First-principles data

With LDA (VWN), we obtain for the (0001) face of hcp Fe [P6$_{3}$/mmc] (9.6 Å film) (remark: doubtful: it includes the strain energy of another functional's geometry) a surface energy per unit area of 3.60 J/m². When Fe (Im-3m) is measured, the mean surface energy is 2.17 J/m². Calculations on an isolated sheet of O1-NiO$_{2}$ [P$\bar{3}$m1] (2 layers) with rev-vdW-DF2 yield a theoretical minimum direct band gap of 1.260 eV. Calculations on the (001) face of Mg$_{2}$ZnO$_{3}$ [I4/mmm] (6.3 Å film) with DFT-PBE (remark: doubtful: it includes the strain energy of another functional's geometry) yield a surface energy per unit area of 0.81 J/m². With PET-OMat-S (machine-learned potential), we obtain for the (110) face of B1 AlN (7.2 Å film) a surface energy per unit area of 3.13 J/m².